Computed values

Compound, Space group, Case, Method, Remark, Formation energy [eV]
Mg4Pt2PdAg, R-3m, "neutral Pd vacancy, 32-atom cell, from the pure elements", MACE-MPA-0 (machine-learned potential), -, 1.2
monoclinic In3NAsSb, Cm, "neutral In vacancy (site 2 of 3), 36-site supercell, all Δμ = 0 relative to the elemental phases", r²SCAN, -, 2.1
monoclinic In2Ga4As5Sb, Pm, "neutral As vacancy (site 4 of 5), 48-site supercell, all Δμ = 0 relative to the elemental phases", PET-OMAD-S (machine-learned potential), -, 2.3
monoclinic Y4SiPTe2, P2/m, "neutral Te antisite on the Si site, 32-site supercell, all Δμ = 0 relative to the elemental phases", r²SCAN, -, -1.1
Y3ZnGa3Ge2, P31m, "neutral Y vacancy, 27-atom cell, from the pure elements", r²SCAN, -, 2.4
monoclinic GaAl5P3As3, Pm, "neutral Ga antisite on the Al site (site 2 of 5), 24-site supercell, all Δμ = 0 relative to the elemental phases", PBEsol+D3(BJ), doubtful: it includes the strain energy of another functional's geometry, 0.2
VW, Fd-3m, "neutral C interstitial, 32-atom cell, V-rich", HSE06, doubtful: it includes the strain energy of another functional's geometry, -0.1
tetragonal Rh4Zn2SnSi, P4/mmm, "neutral C at an interstitial site, 32-site supercell, all Δμ = 0 relative to the elemental phases", HSE06, doubtful: it includes the strain energy of another functional's geometry, 2.3
hexagonal BaCo2Ga9, P6/mmm, "neutral Ga vacancy (10-fold site), 24-site supercell, all Δμ = 0 relative to the elemental phases", r2SCAN+SOC, -, 1.3
orthorhombic perovskite ScVO3, -, "neutral vanadium vacancy, 40-site supercell, all Δμ = 0 relative to the elemental phases", r2SCAN+rVV10, doubtful: it includes the strain energy of another functional's geometry, 3.5
monoclinic Fe13Ga9, C2/m, "neutral Fe vacancy (site 4 of 6), 44-site supercell, μ_Fe at the Fe-rich limit", GGA-PBEsol, -, 1.1
La2AgCu3As4, P-4m2, "neutral As vacancy (site 3 of 3), 30-atom cell, from the pure elements", r2SCAN+D3(BJ)-ATM, doubtful: it includes the strain energy of another functional's geometry, 2.5
tetragonal HfGaS, P4/nmm, "neutral Hf vacancy, 24-site supercell, all Δμ = 0 relative to the elemental phases", r2SCAN+SOC, doubtful: it includes the strain energy of another functional's geometry, 3.9
Au8In3, C2/m, "neutral Ne interstitial, 33-atom cell, In-rich", TM, doubtful: it includes the strain energy of another functional's geometry, 3.6
trigonal NaSrGaF6, P312, "neutral F vacancy, 27-site supercell, all Δμ = 0 relative to the elemental phases", r2SCAN+D4, -, 6.2
monoclinic Sr3YPt8, Cm, "neutral Sr vacancy (next to 12 Pt and 4 Sr), 36-site supercell, all Δμ = 0 relative to the elemental phases", PET-OMat-S (machine-learned potential), -, 1.5
orthorhombic In3Ga4AlAs8, Amm2, "neutral Al antisite on the In site (site 1 of 3), 32-site supercell, all Δμ = 0 relative to the elemental phases", MACE-MPA-0 (machine-learned potential), -, -0.5
trigonal In5GaP2As4, P3m1, "neutral In vacancy (site 5 of 5), 48-site supercell, all Δμ = 0 relative to the elemental phases", PBEsol+D3(BJ), doubtful: it includes the strain energy of another functional's geometry, 3.3
La8As3PSe4, R-3m, "neutral H interstitial, 32-atom cell, from the pure elements", PET-MAD-S 1.6 (machine-learned potential), -, -0.2
tetragonal Ba2Pd4AuGe3, P-4m2, "neutral Pd antisite on the Ge site (4-fold site), 30-site supercell, all Δμ = 0 relative to the elemental phases", HSE06, doubtful: it includes the strain energy of another functional's geometry, -0.5
cubic TaIrCo4, F-43m, "neutral Co vacancy, 24-site supercell, all Δμ = 0 relative to the elemental phases", PET-OMat-S (machine-learned potential), -, 1.2
tetragonal RbMg4Sb3, P4/mmm, "neutral Cu at an interstitial site, 32-site supercell, all Δμ = 0 relative to the elemental phases", r²SCAN, -, 1.7
K2PbZrTe4, P2/m, "neutral Pb-on-Te antisite (next to 3 K, 1 Pb and 2 Zr), 32-atom cell, from the pure elements", GGA-PBEsol, -, 2.6
monoclinic Mg2Cd2Se3Te, Cm, "neutral Se vacancy (next to 3 Cd and 1 Mg), 32-site supercell, all Δμ = 0 relative to the elemental phases", r²SCAN, -, 3.3
BaAg6In6, C2/m, "neutral Ba-on-In antisite (site 3 of 3), 26-atom cell, from the pure elements", SOGGA, doubtful: it includes the strain energy of another functional's geometry, 0.5
triclinic Sn4Ge3, P1, "neutral Ge vacancy (site 5 of 6), 28-site supercell, μ_Ge at the Ge-rich limit", HSE06, doubtful: it includes the strain energy of another functional's geometry, 1.7
tetragonal ZrPd5Ag2, I4/mmm, "neutral Pd antisite on the Ag site, 32-site supercell, all Δμ = 0 relative to the elemental phases", SG4, doubtful: it includes the strain energy of another functional's geometry, 0.0
Nb4Ru5Ir, P-1, "neutral Ir-on-Nb antisite (12-fold site), 30-atom cell, from the pure elements", GGA-PBEsol, -, 0.7
orthorhombic Cs4TlBi3, Pmm2, "neutral Tl antisite on the Bi site (site 2 of 3), 32-site supercell, all Δμ = 0 relative to the elemental phases", GGA-PBEsol, -, 1.1
tetragonal YCu2Sb2S2O4, I4/mmm, "neutral Cu vacancy, 44-site supercell, all Δμ = 0 relative to the elemental phases", rVV10, -, 0.7
monoclinic Sr2InSbO6, C2/m, "neutral Sr vacancy, 30-site supercell, all Δμ = 0 relative to the elemental phases", GGA-PBEsol, -, 9.3
CaMgIn, P31m, "neutral Mg-on-In antisite (next to 3 Ca and 6 Mg), 27-atom cell, from the pure elements", GGA-PBEsol, -, 1.0